Relaxed structures from a DFT study of these cases:
- an O vacancy with added 2 Cl near the interface of amorphous SiO2 on amorphous InGaZnO4
- an O vacancy near the interface of amorphous SiO2 on amorphous InGaZnO4

They can include metastable forms and reference structures, such as a clean host or a free molecule. Learned potentials proposed many of the starting structures, and made any amorphous part.

A periodic cell (Cl2Ga20In20O149Si35Zn20), relaxed in HSE06:
246
Lattice="11 0 0 0 11 0 0 0 26.3236" pbc="T T T"
O 6.87 4.557 -0.002
Si 9.293 10.059 0.094
O 4.713 10.311 0.115
O 7.603 9.966 0.175
O 9.747 0.536 0.348
O 6.717 1.906 0.369
O 1.552 7.494 0.543
Zn 8.858 2.141 0.606
O 4.637 3.78 0.573
Zn 0.469 5.79 0.619
Ga 6.272 0.179 0.691
O 2.18 2.509 0.759
O 2.072 10.451 0.805
In 5.414 5.801 0.94
O 9.567 6.028 1.035
O 6.732 7.409 1.14
O 9.984 9.058 1.194
Ga 0.896 8.75 1.932
Zn 3.013 3.903 2.02
In 8.698 7.565 1.977
In 1.886 1.018 2.198
O 9.123 3.19 2.184
O 1.092 4.765 2.24
O 6.071 10.85 2.455
Zn 4.578 9.472 2.602
O 4.356 5.436 2.701
Ga 10.716 3.644 2.921
O 2.627 8.505 2.851
O 6.046 2.917 3.092
O 10.907 7.525 3.134
O 0.746 10.332 3.118
O 3.494 10.991 3.305
O 0.551 2.081 3.411
Zn 7.923 2.508 3.502
O 3.237 2.604 3.514
Zn 3.656 7.049 3.683
O 8.179 8.543 3.735
Ga 5.605 4.539 3.807
Zn 7.42 10.321 3.828
In 5.053 1.297 3.909
Zn 0.764 5.954 3.976
O 7.054 5.637 4.087
O 5.129 8.282 4.062
O 8.662 0.774 4.174
Ga 2.232 9.893 4.169
O 10.339 4.572 4.524
In 10.701 0.614 4.66
Zn 6.791 7.46 4.8
O 2.467 6.18 4.949
In 9.945 8.201 4.885
Ga 2.636 2.256 5.22
O 6.12 10.993 5.162
O 1.863 0.606 5.44
O 7.369 2.969 5.407
O 4.836 4.562 5.487
In 8.265 4.909 5.686
O 2.808 9.047 5.681
O 10.941 9.785 5.684
Zn 4.982 9.511 5.778
O 4.348 1.933 6.004
O 8.661 6.965 6.018
O 0.275 6.997 6.114
Zn 10.928 3.7 6.235
In 7.991 1.179 6.315
O 10.203 1.873 6.307
O 1.956 3.613 6.321
Ga 3.235 5.011 6.258
Ga 1.968 7.579 6.468
Ga 5.644 3.307 6.689
O 6.166 8.187 6.655
O 8.399 10.252 6.825
In 2.104 10.515 7.259
O 6.915 4.413 7.434
O 9.632 4.734 7.37
O 3.201 6.471 7.412
Ga 10.049 6.665 7.52
Zn 10.208 9.842 7.518
O 4.251 10.17 7.619
O 6.261 1.617 7.684
Ga 7.621 8.843 7.71
Ga 4.56 0.968 7.773
Zn 4.984 7.19 7.843
O 4.129 3.932 7.992
O 1.659 8.614 8.116
O 2.816 1.326 8.326
Zn 10.549 1.681 8.288
O 9.384 8.268 8.296
O 0.442 10.985 8.445
O 8.616 1.916 8.529
Ga 2.511 3.122 8.544
Ga 8.07 3.708 8.657
O 0.378 6.195 8.831
Cl 7.14 6.737 8.76
O 0.674 3.253 8.869
O 6.949 9.724 9.287
Ga 6.918 1.188 9.509
In 2.195 7.101 9.476
O 4.329 7.729 9.579
Ga 10.78 4.685 9.657
O 5.031 0.729 9.828
In 4.771 9.672 9.797
Zn 5.022 4.075 9.898
O 6.747 3.074 9.987
O 8.927 4.737 9.97
Zn 0.906 9.755 10.026
O 3.236 3.144 10.365
O 3.159 5.801 10.746
O 10.208 10.379 10.729
Ga 7.786 5.965 10.825
In 8.37 9.468 10.827
O 2.825 10.144 10.779
In 3.089 1.172 10.928
O 5.954 5.567 10.908
O 7.68 0.63 11.138
O 1.266 8.122 11.172
O 0.454 4.98 11.357
O 9.691 2.564 11.525
Ga 4.607 6.653 11.481
O 8.816 7.331 11.502
Zn 2.333 4.311 11.624
Ga 10.42 0.901 11.744
O 1.181 1.472 11.913
In 7.662 2.628 11.901
O 4.668 8.426 12.126
In 0.147 6.864 12.389
O 5.667 2.584 12.595
Zn 10.701 3.785 12.717
In 2.627 8.98 12.749
O 7.424 9.329 12.705
O 3.539 1.037 13.005
Cl 7.704 4.901 12.985
O 4.371 5.706 13.27
O 9.822 10.984 13.317
Zn 7.812 0.164 13.378
O 2.227 4.264 13.541
O 2.057 6.986 13.525
Zn 8.397 7.813 13.488
O 5.858 0.06 13.642
Si 5.007 1.439 13.599
O 10.286 8.364 13.621
Ga 5.687 9.121 13.577
O 10.328 5.484 13.742
O 1.241 10.201 13.837
In 1.685 1.491 13.992
O 8.148 2.007 14.035
Si 2.887 5.673 14.02
Si 10.675 9.848 14.123
O 10.805 2.505 14.158
In 5.446 4.12 14.237
O 6.625 7.734 14.502
O 4.004 9.22 14.552
O 4.854 2.3 14.935
Si 9.404 2.439 14.982
Si 9.761 5.39 15.251
O 9.115 3.941 15.536
O 8.617 6.547 15.46
O 6.277 5.262 15.628
O 3.255 5.658 15.606
Si 6.979 6.671 15.698
O 10.184 9.957 15.668
O 2.026 1.846 15.915
Si 4.012 9.643 16.134
O 9.631 1.465 16.245
O 0 5.641 16.233
O 5.311 10.573 16.334
O 2.687 10.417 16.605
O 7.807 10.696 16.642
Si 9.402 10.935 16.694
O 4.313 3.75 17.069
Si 3.493 5.125 17.121
O 6.65 7.32 17.138
O 4.224 8.381 17.097
Si 2.411 0.935 17.155
Si 6.419 0.179 17.322
O 6.239 1.786 17.416
Si 0.501 5.466 17.739
O 2.026 4.931 17.782
Si 4.883 2.523 17.94
Si 5.245 7.456 17.933
O 3.717 1.414 17.997
O 4.402 6.088 18.055
O 9.941 10.672 18.185
O 1.231 0.924 18.25
O 0.442 6.953 18.379
O 10.521 4.469 18.548
O 6.313 10.583 18.822
Si 10.893 0.642 19.067
O 10.033 1.985 19.331
O 5.263 3.091 19.411
O 5.688 8.082 19.365
O 2.495 8.056 19.67
Si 10.299 3.49 19.811
Si 1.05 7.335 19.809
Si 5.765 9.601 19.964
O 4.232 9.917 20.385
O 3.078 4.005 20.518
O 0.273 10.968 20.473
O 1.243 5.978 20.645
O 0.073 8.349 20.594
O 0.621 3.452 20.73
Si 4.662 3.827 20.695
O 9.065 4.02 20.727
O 5.249 5.327 20.889
Si 3.246 8.765 20.923
Si 1.712 4.534 21.162
O 6.622 9.763 21.312
Si 0.55 9.685 21.389
O 4 7.604 21.772
O 2.107 9.503 21.796
O 4.96 2.959 22.018
Si 4.983 6.365 22.096
Si 8.793 3.911 22.314
O 6.435 6.935 22.462
O 7.527 2.964 22.589
O 1.863 4.695 22.755
O 8.859 8.008 22.828
O 10.754 9.839 22.76
Si 6.679 10.333 22.841
O 6.014 0.801 22.959
Si 6.077 2.401 23.031
O 10.142 3.405 23.041
O 8.504 5.375 22.989
O 8.261 10.559 23.145
Si 7.833 6.837 23.218
O 4.339 5.514 23.338
Si 9.371 9.434 23.432
Si 2.895 5.043 23.932
O 6.025 9.334 23.903
O 5.728 2.912 24.527
Si 10.559 3.453 24.609
O 2.952 3.685 24.821
O 2.385 6.339 24.77
O 7.593 6.883 24.828
O 0.719 2.363 24.877
O 9.636 9.33 25.012
O 2.97 0.922 25.135
O 2.832 9.079 25.096
O 10.895 4.943 25.192
O 9.127 3.2 25.358
Si 2.234 2.363 25.463
In 8.708 5.276 25.697
Si 2.759 7.579 25.747
In 6.235 8.409 25.674
Si 3.131 10.476 25.909
Si 5.934 3.229 26.096
O 4.314 7.298 26.242

A periodic cell (Cl2Ga20In20O149Si35Zn20, charge +3, net moment 1 μB), relaxed in HSE06:
246
Lattice="11 0 0 0 11 0 0 0 26.3236" pbc="T T T"
O 6.896 4.509 0.032
Si 9.322 10.046 0.099
O 4.71 10.263 0.105
O 7.63 9.945 0.21
O 9.805 0.504 0.416
O 6.731 1.858 0.43
Zn 8.864 2.088 0.485
Zn 0.465 5.772 0.52
O 1.582 7.442 0.531
O 4.66 3.72 0.585
Ga 6.257 0.121 0.706
O 2.139 2.433 0.723
O 2.068 10.356 0.822
In 5.422 5.771 0.907
O 9.569 5.996 1.013
O 6.68 7.422 1.12
O 10.018 9.018 1.171
Ga 0.933 8.739 1.85
Zn 3.032 3.821 1.916
In 8.649 7.565 1.857
O 9.134 3.141 2.096
O 1.085 4.687 2.139
In 1.874 0.961 2.179
O 6.014 10.804 2.483
O 4.33 5.397 2.659
Zn 4.572 9.405 2.658
Ga 10.732 3.566 2.816
O 2.702 8.456 2.844
O 10.991 7.509 3.085
O 0.712 10.257 3.147
O 6.031 2.837 3.212
Zn 7.873 2.424 3.29
O 0.543 2.034 3.438
O 3.172 2.521 3.417
O 3.466 10.931 3.359
O 8.171 8.557 3.63
Zn 0.811 5.89 3.74
Zn 3.697 6.981 3.675
Ga 5.548 4.504 3.78
Zn 7.397 10.301 3.789
O 6.997 5.631 3.889
In 4.995 1.221 3.982
Ga 2.216 9.818 4.147
O 8.559 0.838 4.189
O 5.125 8.251 4.24
O 10.351 4.529 4.424
In 10.619 0.596 4.655
In 9.953 8.194 4.744
Zn 6.838 7.426 4.79
O 2.413 6.081 4.866
Ga 2.466 2.177 5.093
O 6.189 10.947 5.248
In 8.419 4.952 5.266
O 4.745 4.579 5.444
O 1.7 0.518 5.454
O 7.282 3.214 5.652
O 2.588 8.973 5.713
O 8.595 6.959 5.805
O 10.512 9.847 5.779
O 4.161 1.868 5.878
Zn 5.078 9.373 5.92
O 0.166 7.047 6.088
O 1.809 3.529 6.233
Zn 10.828 3.666 6.214
Ga 1.924 7.366 6.232
In 7.843 1.236 6.262
O 10.054 1.869 6.296
Ga 3.132 4.899 6.284
Ga 5.651 3.537 6.701
O 6.221 8.014 6.907
O 9.405 4.8 7.222
In 2.022 10.421 7.237
O 2.96 6.388 7.384
Ga 9.948 6.654 7.44
O 4.233 10.196 7.521
O 8.136 10.587 7.499
Ga 4.409 1.033 7.59
O 6.057 1.855 7.573
Zn 10 9.825 7.625
O 6.467 4.939 7.72
O 3.904 3.86 7.869
Ga 7.484 8.911 7.875
O 2.637 1.218 8.24
Zn 5.61 6.684 8.236
Zn 10.219 1.822 8.284
O 9.15 8.135 8.264
O 8.385 2.316 8.444
Ga 2.303 3.01 8.444
O 1.463 8.809 8.358
Ga 7.939 4.11 8.489
O 0.07 0.133 8.608
O 0.319 6.226 8.746
O 0.494 3.292 8.765
Ga 6.772 1.502 9.32
In 2.228 7.026 9.299
O 4.298 7.734 9.383
Ga 10.775 4.754 9.646
O 6.807 9.151 9.593
O 4.981 0.777 9.664
In 4.735 9.704 9.663
Zn 4.761 4.117 9.756
O 8.921 4.973 9.82
O 6.55 3.321 9.954
Zn 1.013 9.605 10.117
O 3.04 3.078 10.246
O 6.31 6.27 10.327
O 3.486 5.632 10.486
O 7.687 0.727 10.75
O 10.338 10.454 10.686
O 2.873 10.157 10.816
In 3.133 1.174 10.941
Ga 8.025 6.189 10.87
In 8.344 9.685 10.87
Ga 4.747 6.887 11.09
O 1.492 7.974 11.172
O 0.497 5.013 11.317
O 9.091 7.495 11.52
O 9.697 2.584 11.599
Zn 2.392 4.373 11.551
In 7.664 2.669 11.661
Ga 10.532 0.969 11.774
O 1.247 1.572 11.981
O 4.758 8.491 12.041
In 0.23 6.903 12.408
O 5.831 2.294 12.488
Zn 10.785 3.831 12.745
Cl 4.952 4.289 12.809
Cl 7.867 4.917 12.767
In 2.744 8.992 12.784
O 7.609 9.428 12.801
O 3.61 1.003 13.014
O 4.336 5.88 13.068
O 9.857 0.038 13.31
O 2.176 4.397 13.474
Zn 8.554 7.867 13.5
Ga 5.807 9.061 13.514
Si 5.101 1.331 13.569
O 2.113 7.081 13.629
O 10.427 8.42 13.674
O 5.965 10.969 13.68
Zn 7.901 0.179 13.769
O 10.413 5.513 13.762
O 1.319 10.287 13.805
In 1.789 1.52 14.035
Si 2.908 5.726 14.03
Si 10.769 9.919 14.132
O 10.845 2.526 14.197
O 6.716 7.607 14.351
O 8.125 2.063 14.5
O 4.134 9.196 14.529
O 4.998 2.087 14.958
Si 9.581 2.503 15.179
Si 9.895 5.466 15.284
In 6.541 3.212 15.499
O 6.471 5.167 15.543
O 8.731 6.598 15.461
O 9.209 4.021 15.648
O 3.419 5.643 15.556
Si 7.08 6.626 15.613
O 10.276 10.069 15.669
O 2.104 1.92 15.953
Si 4.108 9.642 16.107
O 0.159 5.667 16.226
O 9.86 1.541 16.43
O 5.435 10.537 16.366
O 2.794 10.472 16.503
O 7.927 10.838 16.608
Si 9.541 10.988 16.774
O 6.671 7.341 16.99
O 4.509 3.734 17.062
Si 3.631 5.117 17.072
O 4.243 8.386 17.085
Si 2.472 0.938 17.151
Si 6.519 0.187 17.333
O 6.307 1.858 17.361
O 2.172 4.887 17.727
Si 0.648 5.45 17.74
Si 5.319 7.481 17.875
O 3.782 1.393 18.023
Si 4.907 2.515 18.046
O 4.537 6.077 18.005
O 1.298 0.852 18.237
O 10.009 10.63 18.255
O 0.586 6.929 18.38
O 10.65 4.436 18.503
O 6.415 10.687 18.847
Si 10.98 0.623 19.118
O 10.114 1.971 19.318
O 5.835 8.135 19.263
O 5.345 3.047 19.483
O 2.606 8.039 19.678
Si 10.377 3.485 19.788
Si 1.157 7.33 19.823
Si 5.869 9.618 19.948
O 4.333 9.905 20.357
O 3.136 3.99 20.476
O 0.371 10.984 20.524
O 0.181 8.36 20.584
O 0.688 3.436 20.712
O 9.121 4.031 20.664
O 1.325 5.967 20.657
Si 4.703 3.818 20.752
O 5.303 5.309 20.916
Si 3.345 8.766 20.928
Si 1.777 4.512 21.153
O 6.728 9.746 21.288
Si 0.651 9.677 21.416
O 4.091 7.606 21.779
O 2.214 9.51 21.801
O 4.95 2.95 22.076
Si 5.041 6.353 22.125
Si 8.826 3.92 22.252
O 7.533 3.005 22.519
O 6.49 6.927 22.478
O 1.932 4.626 22.744
O 8.916 8.009 22.832
O 10.852 9.8 22.785
Si 6.772 10.336 22.815
O 6.091 0.796 22.906
Si 6.127 2.389 23.025
O 10.165 3.377 22.968
O 8.568 5.375 22.957
O 8.352 10.572 23.113
Si 7.898 6.832 23.214
O 4.382 5.501 23.362
Si 9.442 9.432 23.424
Si 2.942 4.981 23.934
O 6.105 9.351 23.881
O 5.809 2.854 24.544
Si 10.566 3.414 24.535
O 0.722 2.325 24.814
O 2.988 3.617 24.821
O 2.384 6.259 24.774
O 7.64 6.86 24.827
O 9.662 9.344 25.011
O 2.945 0.845 25.132
O 10.883 4.899 25.145
O 2.832 9.022 25.08
O 9.12 3.154 25.268
Si 2.225 2.3 25.423
In 6.241 8.386 25.624
In 8.719 5.224 25.661
Si 2.777 7.518 25.716
Si 3.126 10.408 25.901
Si 5.965 3.178 26.112
O 4.336 7.245 26.187
